Compound, Symmetry, Case, Theory, Remark, Result
VCu3, "Pm-3m, No. 221", -, r2SCAN, -, formation energy 0.17 eV per atom
In2GaP3, "I-4m2, No. 119", external pressure of 2 GPa, r2SCAN, -, change in volume -2.549 %
ZrSi2CGe2, "Imm2, No. 44", biaxially strained by +1.5% in the (100) plane, r2SCAN, doubtful, energy relative to the unstrained cell 4.777 meV/atom
ZnCd2C3N6, C2/m, +2% biaxial strain in the (010) plane, HSE06, -, calculated band gap 3.36 eV
double perovskite Sr2AlTaO6, "Fm-3m, No. 225", "+2.4% strain along [001], no Poisson relaxation", LDA, -, "energy relative to the unstrained cell 6.550 meV/atom; uniaxial stress, positive in tension 7.331 GPa"
Cu2InBTe4, I-4, -, HSE06, -, highest zone-centre vibration of the computed cell 504.2 cm⁻¹
Sr2Fe2OS2H2, "I4/mmm, No. 139", keeping the Sr2Fe2OS2F2 lattice, HSE06, -, net magnetic moment 0.89 μB per atom
Mn2Fe2In3Ga, "Fmmm, No. 69", -, PBEsol, not the ground state, mean distance from In to its 12 nearest neighbours 2.785 Å
Ti2Si, "I4/mcm, No. 140", -, PBEsol, -, "resistivity times mean free path, ρλ (along c) 12.40 10⁻¹⁶ Ω m²; energy relative to the P-62m structure 0.33 meV/atom"
Fe8Sb3As, "I4mm, No. 107", -, SevenNet-l3i5 (machine-learned potential), -, volume 15.2 Å³ per atom
YPdMgGe2, "I-4m2, No. 119", -, HSE06, -, elastic constant C33 171.8 GPa; elastic constant C44 65.90 GPa; Poisson's ratio (Hill average) 0.258; longitudinal speed of sound in a polycrystal 5.116 km/s; transverse speed of sound in a polycrystal 2.921 km/s; elastic Debye temperature 363.4 K
TaTiGe2Si2, "C2, No. 5", -, PBEsol, -, longitudinal speed of sound in a polycrystal 6.228 km/s; transverse speed of sound in a polycrystal 3.776 km/s; elastic Debye temperature 505.7 K